Crystal & Symmetry & Theory & Remark & Result \\
\hline
FeNbO4 & C2/m & r2SCAN+U & - & largest atom-resolved magnetic moment 4.01 Bohr magnetons; spontaneous magnetization 0.00 T; FM stabilisation energy against the most favourable competing order -16.5 meV per magnetic atom \\
monoclinic Cl2 S2 Ta1 & C2/m & r2SCAN+rVV10 & - & sliding energy barrier 4.40 meV/Å^2; interlayer sliding barrier (at the harder gap if there are two) 4.40 meV/Å^2 \\
orthorhombic C1 Se1 Ti1 V1 & Pnma & PBE & - & bulk modulus K 167 GPa \\
trigonal Br2 Sr2 Te1 & P$\bar{3}$m1 & r²SCAN & - & magnetic moment 0.00 μB/atom \\
monoclinic lead manganite & P2/c & r2SCAN+rVV10 & the magnetic order is undecided & largest atom-resolved magnetic moment 2.51 Bohr magnetons; spontaneous magnetization 0.49 T; absolute spin polarisation at the Fermi level 51 %; FM stabilisation energy against the most favourable competing order 0.0 meV per magnetic atom \\
SiAsH & I-4 & r2SCAN+rVV10 & - & theoretical band gap E$_{g}$ 1.89 eV \\
tetragonal gadolinium rhodium palladium phosphide Gd$_{2}$Rh$_{2}$Pd$_{2}$P$_{3}$ & I$\bar{4}$m2 & r²SCAN & - & volume per atom 17.3 Å3/atom \\
rhombohedral magnesium aluminum zirconium nitride MgAl$_{3}$ZrN$_{5}$ & R3m & r²SCAN & - & ΔH$_{f}$ -1.56 eV atom⁻¹ \\
Na3Ca2Ti3O8 & R-3m & r²SCAN & - & magnetic moment 0.00 μB/atom \\
orthorhombic cesium potassium sulfide CsKS$_{3}$ & Cmc2$_{1}$ & HSE06 & - & theoretical band gap E$_{g}$ 2.27 eV \\
orthorhombic lead lutetium gold sulfide PbLuAuS$_{3}$ & Cmc2$_{1}$ & rev-vdW-DF2 & - & volume per atom 24.0 Å3/atom \\
hexagonal intermetallic ScMg & P$\bar{6}$m2 & PBE & - & ΔH$_{f}$ 0.08 eV atom⁻¹ \\
Ba3Ni2Tc2O12 & P-4m2 & r2SCAN+U & - & volume per atom 13.2 Å3/atom \\
rhombohedral rubidium yttrium sulfide RbYS$_{2}$ & R$\bar{3}$m & r2SCAN+rVV10 & - & ΔH$_{f}$ -2.18 eV atom⁻¹ \\
monoclinic thallium chromium telluride TlCr$_{5}$Te$_{8}$ & C2/m & r2SCAN+rVV10 & - & density 6.65 g/cc; ΔE vs. competing phases 8 meV/atom; atomisation energy per atom 3.38 eV atom⁻¹; density of states at the Fermi level 0.29 per eV per atom \\
tetragonal manganese iron cobalt silicide MnFeCoSi & P4$_{2}$/mmc & r²SCAN & - & ΔH$_{f}$ -0.31 eV atom⁻¹ \\